Calculated properties

| formula | space group | case | method | result | measured |
|---|---|---|---|---|---|
| Cr5FeSe3Te3 | P3m1 | -1% biaxial strain in the (0001) plane | GGA-PBEsol | volume 18.2 Å³/atom | - |
| WMoSe3S | - | sheet | HSE06 hybrid DFT | calculated band gap 2.06 eV | - |
| Hg2O (mercury(I) oxide) | #224 | - | DFT-LDA | density 10.59 g/cm³; mean distance to the nearest neighbour 2.198 Å; lattice constant a 5.077 Å; mean distance from the Hg site to its 2 nearest neighbours 2.198 Å | - |
| Fe5Ni3Pt2 | R-3m | - | r2SCAN meta-GGA | calculated band gap 0.00 eV | - |
| ScCl3 (scandium chloride) | #148 | - | PBE+D3(BJ) | lattice constant a 6.351 Å; density 2.437 g/cm³; mean distance to the nearest neighbour 2.490 Å; shortest distance from Sc to its first shell of neighbours 2.490 Å; longest distance from Sc to its first shell of neighbours 2.490 Å | a = 6.384, c = 17.78 Å (BiI3 type), density = 2.39 g/cm³ (D0_5 type) |
| In4Te2SeS | P3m1 | - | r2SCAN+D3(BJ)-ATM+SOC | electron effective mass 0.09 m_e | - |
| ordered Mg2Ge0.5Si0.5O4 | #216 | - | GGA-PBEsol | hole mass (harmonic mean over directions) 2.063 m_e; shear modulus (Hill average) 109.3 GPa; Young's modulus (Hill average) 271.8 GPa; elastic constant C11 301.1 GPa; elastic constant C12 113.6 GPa | - |
| Li2SnMoO6 | #148 | (0001) biaxial strain, ε = -3% | HSE06 hybrid DFT | calculated smallest direct gap 4.139 eV | - |
| ordered Ga0.125Al0.875P | #6 | uniaxial strain ∥ [010]: +2%, transverse dimensions constant | DFT-LDA | hole mass (harmonic mean over directions) 0.398 m_e | - |
| AgBiO2 | Pmc21 | +1% biaxial strain in the (001) plane | PBE+D3 | volume 16.3 Å³/atom | - |
| HfNb2MoN4 | #8 | - | PET-MAD-S 1.6 (machine-learned potential) | lowest optical phonon at the zone centre (negative if imaginary) 137.9 cm⁻¹ | - |
| ordered Cd0.5Zn0.5O | #156 | uniaxial [0001] strain of +0.75% | GGA-PBEsol | energy relative to the unstrained cell 0.255 meV/atom; uniaxial stress, positive in tension 0.858 GPa | - |